## the gas-phase reaction SiH3(NEt2) + H2O → SiH3(OH) + HNEt2
transition-state theory on CCSD(T)//PBE0-D3(BJ) results
remark: not checked against measurements; the barrier from the reactants' complex may be much higher
decadic logarithm of the rate per molecule (s⁻¹) at T = 200 °C with 100 Pa of the co-reactant: -6.3
decadic logarithm of the rate per molecule (s⁻¹) at T = 300 °C with 100 Pa of the co-reactant: -4.9
decadic logarithm of the rate per molecule (s⁻¹) at T = 400 °C with 100 Pa of the co-reactant: -3.9

## Bi adatom on a free-standing 1H-WS2 monolayer with a nearest-neighbour S divacancy in the top layer, where it lands from above, in a periodic sheet of 79 atoms
r2SCAN+rVV10 results
E_HOMO vs. vacuum level on the side with the atom: -5.62 eV
LUMO energy relative to the vacuum level on the atom's side: -5.22 eV

## amorphous InGaZnO4 of low density (5.24 g/cm³), Zn atom (bonded to 4 O; 3.41 Å from the defect) at an O vacancy (charge +2; the missing O was bonded to 1 In, 1 Ga and 1 Zn; nearest metals In at 1.8 Å, Zn at 2.1 Å, Ga at 2.5 Å, Zn at 2.8 Å and Zn at 3.1 Å)
r²SCAN results
remark: such values missed their lab check; a learned potential made the glass; includes a lasting rearrangement of the glass
QCC C_Q for Zn-67: 41.2 MHz
electric field gradient asymmetry parameter: 0.24

## free-standing (001) slab of polar orthorhombic (Pca21) ZrO2 with 8 cation layers, polar axis c, with 1 × (OH⁻ added on the positive face and H⁺ added on the negative face) per 27 Å² cell
PBEsol on r2SCAN+rVV10 geometries results
remark: not checked against measurements; sensitive to the arrangement of H
E_vac(P+ face) − E_vac(P− face): 0.12 eV

## a-SiO2 (4.1 OH/nm²), reaction O-H* + HfI4 → O-HfI3* + HI at a full inhibitor layer of acetic acid (bound by AcOH + OH* → C2H3O2* + H2O; 3.4 per nm²), 1.45 nm² cell, gas at 10 Pa
transition-state theory on rev-vdW-DF2//r2SCAN+rVV10 results
remark: not checked against measurements; a higher saddle may lie on the way; an unconfirmed saddle; one patch of a glass that a learned potential made; the slab has a lower form; with estimated vibrations
Arrhenius E_a of the reaction from the adsorbed state at 250 °C: 0.85 eV
lg(k/s⁻¹) for the reaction starting from the adsorbed state, 250 °C: 4.9
base-10 logarithm of the reverse rate coefficient in s⁻¹ at 250 °C: 8.5
log10 of the reaction probability per surface collision at 250 °C: -1.6

## wurtzite GaN (P63mc), vacancy of N next to interstitial H, charge +2, C3v symmetry, local vibrational mode: the highest of 2, 2-fold degenerate
r²SCAN results
remark: the H fills the vacancy; may lie within the host's longitudinal optical band
harmonic wavenumber: 776 cm^-1
harmonic vibrational frequency (72-site supercell, single k-point): 781 cm^-1

## the gas-phase oxidative addition Ir(MeCp) + Si2H6 → Ir(MeCp)(SiH3)2
ωB97X-D3(BJ) results
q(Ir) (Hirshfeld, product): 0.06 e

## free-standing (001) slab of polar orthorhombic (Pca21) Hf0.5Zr0.5O2 with 6 cation layers, polar axis c, Hf and Zr in alternate planes, with 1 H2O taken up on each face per 26 Å² cell, faces named by its polarization as cut
r2SCAN+rVV10 results
remark: not checked against measurements; the film left that phase as it relaxed, and what it became depends on the search
d_1,2 (cation layers numbered from the P+ surface): 2.635 Å
d_2,3 (cation layers numbered from the P+ surface): 2.649 Å
d_3,4 (cation layers numbered from the P+ surface): 2.630 Å
d_4,5 (cation layers numbered from the P+ surface): 2.650 Å
d_5,6 (cation layers numbered from the P+ surface): 2.646 Å

## SiCl2N(C(CH3)(NCH(CH3)2))(CH(CH3)2)* → iPr-amd* + SiCl2* on the Si-terminated NiSi2(111) surface, iPr-amd: N,N'-diisopropylacetamidinate
optB88-vdW//rev-vdW-DF2 results
remark: not checked against measurements
reaction energy with each species adsorbed separately: -0.06 eV

## amorphous indium gallium zinc oxide with an atomic ratio of In:Ga:Zn = 1:1:2, O atom (bonded to 2 In, 1 Ga and 1 Zn at 1.89 to 2.36 Å), defect-free, quenched sample 1
r²SCAN results
remark: such values missed their lab check; a learned potential made the glass
¹⁷O C_Q: 3.88 MHz
electric field gradient asymmetry parameter: 0.80

## gaseous carbonyl fluoride (COF2), C atom (bonded to O and 2 F), isolated molecule
PBEsol ΔSCF on r2SCAN+rVV10 geometries results
E_B(C 1s) (E_vac = 0, calibrated to one experimental line): 299.25 eV
C 1s core-level shift with respect to C bound to 4 H atoms in gaseous CH4: 8.41 eV

## Si (silicon), substitutional Zn impurity neighboring a substitutional N impurity (ZnSi–NSi), charge -1, atom: Si with 3 Si at 2.32 to 2.36 Å and 1 Zn at 2.34 Å, 2.3 Å from the defect
PBEsol ΔSCF on r2SCAN geometries results
remark: such values missed their lab check; one k-point can split like atoms by about 0.3 eV; the frozen core may make Si's shifts 10 to 20% too large
Si 2p core-level binding energy shift from the defect-free crystal: -0.87 eV

## N_i at the (110) twin boundary in NiSi (MnP structure), 2.94 solute atoms per nm²
r²SCAN results
shortest nitrogen-silicon distance: 1.77 Å
shortest nitrogen-nickel distance: 1.98 Å
Bader charge of the N solute: -2.25 e
segregation-induced normal expansion of the grain boundary, relative to the undecorated boundary: 0.20 Å

## gaseous MnH2, name: manganese dihydride
ωB97X-D3(BJ) results
zero-point vibrational energy (ZPVE): 0.244 eV

## amorphous SiOCN network in which 11% of the atoms are hydrogen (simulation cell Si40O40N18C10H14), reaction Si-N + H2 → Si-H + H-N of one molecule with one Si-N bond, at one 1.77 Å bond picked as typical, with the attacked Si bonded to 1 O, 2 N and 1 C, and the leaving N to 3 Si at angles of 107° and 122° to the bond, with the molecule beside it, before it reacts
r2SCAN+rVV10 results
remark: the glass is a bond-switching model
Bader effective charge of the Si being attacked: 3.03 e
net atomic charge of the leaving N from Bader analysis: -2.30 e
partial charge (Bader) on the attacking H of the molecule: -0.07 e
net atomic charge of the transferred H from Bader analysis: 0.05 e

## SiCl2N(CH3)2 adsorbed on the Si-terminated NbSi2(10-12) surface
rev-vdW-DF2 results
remark: this method missed its lab check
formation energy relative to CH4(g), NH3(g), SiH4(g), HCl(g) and H2(g): -1.88 eV